Simulation summary

Pt3Te (I4/mmm) by r²SCAN+D4 → formation energy -0.11 eV per atom
SnTe3 (P4/mmm), (001) surface by r²SCAN+rVV10 → surface energy 0.32 J/m²
MgVSi2O6 (C2/c) by r²SCAN+U → volume 10.3 Å³ per atom
Pr2Ni15 (0001) surface (R-3m) by RPBE → adsorption energy of C by RPBE 1.98 eV, adsorption energy of O by RPBE 0.26 eV, adsorption energy of C less that of O by RPBE 1.72 eV
Ti5Nb3N10 (Amm2) by r2SCAN → mean surface energy of the equilibrium shape 1.10 J/m², share of the equilibrium shape on its main form of face 42 %, flatness of the equilibrium shape 1.4, elongation of the equilibrium shape 1.13, sphericity of the equilibrium shape 0.80, formation energy of a 5 nm particle -1.397 eV per atom
Ti4Ta2Sn3C4 (0001) surface (P-6m2) by LDA → work function 5.14 eV
MgTiO3 (magnesium titanate) (P21/c) by r2SCAN → density 4.02 g/cm³, energy above competing phases 69 meV/atom, cohesive energy 6.16 eV/atom; vs observed: MgTiO3 (rhombohedral, R-3): density = 3.84 g/cm³
BeThN2 (Pnma) by r²SCANh → formation energy -1.54 eV per atom
Ca3Ga (Cmcm), N_{i} center by r2SCAN → change of the cell's net moment with one N atom added 0.44 μB
GeSi3C4 (P63mc), (10-10) surface by r²SCAN+rVV10 (remark: may be polar) → surface energy 3.23 J/m²
Sn2Nb2O7 (P1) by r²SCAN+rVV10 → volume 14.2 Å³ per atom
Na2NiO3 (Fddd) by a learned potential, on a structure that the potential relaxed and DFT didn't → volume by a learned potential, on a structure that it relaxed and DFT didn't 9.87 Å³ per atom, formation energy by a learned potential, on a structure that it relaxed and DFT didn't -1.353 eV per atom, energy above rivals by a learned potential, on a structure that it relaxed and DFT didn't 10 meV per atom
BaCa7Nb8F48 (P1) by HSE06 → calculated band gap 2.29 eV
Y4N2Te3 (P21/c) by r2SCAN → magnetic moment 0.00 μB per atom
FeNi3Pd2 (C2/m) by r2SCAN → shear modulus 73 GPa, Young's modulus 195 GPa
B4AsP3 (P63mc) by the study of doping limits (r²SCAN+rVV10, against HSE06's band edges) → p-type doping limit above the valence-band top -1.27 eV, n-type doping limit below the conduction-band bottom -0.36 eV